First-principles data

Crystal  Space group  Method  Remark  Highest-frequency Γ mode without LO–TO splitting [cm⁻¹]
YTaN2O  Ima2  DFT (r2SCAN)  without LO-TO splitting  927
ZnAg2GeS4  I-42m  rev-vdW-DF2  without LO-TO splitting  351